We ran r2SCAN ΔSCF on r2SCAN+rVV10 geometries on a surface Y atom (bonded to 5 O, and to O of the adsorbate; 1.0 Å below the adsorbate-free surface's top heavy atom) beside intact adsorbed MoO2Cl2 on clean bixbyite Y2O3(111) surface (surface concentration Γ = 0.52 nm⁻²) (remark: its lab check passed, but had no case like this; partly dissociated, with a bond stretched by over 18%; its calibration, in a metal, may not carry over; at best metastable, as a reacted form is lower; less sure for a transition metal in a compound) and found that its core-level Y 3d5/2 binding energy (from the vacuum level of the adsorbate-free surface, calibrated to one measured line) is 161.24 eV.